* rhombohedral HgCr7O12 (R-3, #148): r²SCAN magnetization M 1.00 μB/atom
* hexagonal ZnPbS2 (P-6m2, #187), at 0.5 GPa: rev-vdW-DF2 lattice parameter a 3.874 Å, cell parameter along the c axis 16.89 Å, calculated density 5.092 g/cm3, mean nearest-neighbor separation 2.462 Å, shortest center-to-vertex distance in the Zn coordination polyhedron 2.240 Å, maximum first-shell Zn–neighbour separation r_max 2.240 Å